* SrMg(TeO<sub>3</sub>)<sub>2</sub> (space group P2<sub>1</sub>/c, #14): r2SCAN meta-GGA magnetic moment 0.00 μB/atom